Simulation summary

Formula & Functional & Remark & Result \\
\hline
film of TiN(001) on YF$_3$(111) (β-YF3 type) & r²SCAN+rVV10 with HSE06 band edges & - & electron Schottky barrier 2.52 eV \\
Rh/AlAs(001) Schottky junction & r²SCAN with HSE06 band edges & this method failed a lab check: a barrier's change between two contacts on one III–V crystal; this method failed a lab check: a barrier's change between two nitrides or other such compounds on Si or Ge & electron Schottky barrier 1.11 eV; hole Schottky barrier 0.883 eV \\
film of Ir(111) on BaO-terminated BaTiO$_3$(001) (cubic perovskite type) & r²SCAN+rVV10 with HSE06 band edges & - & electron Schottky barrier 2.53 eV \\
amorphous Ta0.7Si0.3O2.35 on GaN & r²SCAN with hybrid band edges & a learned potential made the glass; this method failed a lab check: barrier for electrons & conduction-edge offset (barrier for electrons) 1.46 eV \\
Pm-3m FeCo(110) on Ia-3 Sc2O3(110) & r²SCAN+rVV10 with HSE06 band edges & this method failed a lab check: a barrier's change between two metals on one substrate & electron Schottky barrier 1.96 eV; hole Schottky barrier 3.73 eV \\
film of P6$_3$/mmc Dy(0001) on P6$_3$/mmc WS$_2$(0001) & r²SCAN+rVV10 with HSE06 band edges & this method failed a lab check: a barrier's change between two metals on one substrate; 4f levels left out & electron Schottky barrier 0.550 eV; hole Schottky barrier 0.954 eV \\
Fm-3m Al(110) on F-43m LiAlSi(110) & r²SCAN+rVV10 with HSE06 band edges & this method failed a lab check: a barrier's change between two metals on one substrate & electron Schottky barrier 0.161 eV; hole Schottky barrier 0.303 eV \\
film of P6$_3$/mmc Ti$_2$AlC(0001) on P$\bar{3}$m1 CaCd$_2$P$_2$(10$\bar{1}$1) & r²SCAN+rVV10 with HSE06 band edges & this method failed a lab check: a barrier's change between two metals on one substrate & electron Schottky barrier 0.706 eV; hole Schottky barrier 0.912 eV \\
P42/mnm MoO2(101) on R-3c InBO3(10-11), fit 2 & r²SCAN+rVV10 with HSE06 band edges & this method failed a lab check: a barrier's change between two metals on one substrate & electron Schottky barrier 0.727 eV; hole Schottky barrier 4.03 eV \\
film of I4$_1$/amd YSi$_2$(001) on P2$_1$/c Pb$_2$O$_3$(10$\bar{1}$) & r²SCAN+rVV10 with HSE06 band edges & this method failed a lab check: a barrier's change between two metals on one substrate & electron Schottky barrier 0.941 eV; hole Schottky barrier 1.05 eV \\
TaC/BeTe(110) Schottky junction & r²SCAN with HSE06 band edges & this method failed a lab check: a barrier's change between two contacts on one III–V crystal; this method failed a lab check: a barrier's change between two nitrides or other such compounds on Si or Ge & electron Schottky barrier 1.70 eV; hole Schottky barrier 0.706 eV \\
Lu/GaP(110) Schottky junction & r²SCAN with HSE06 band edges & this method failed a lab check: a barrier's change between two contacts on one III–V crystal; this method failed a lab check: a barrier's change between two nitrides or other such compounds on Si or Ge & electron Schottky barrier 1.06 eV; hole Schottky barrier 1.17 eV \\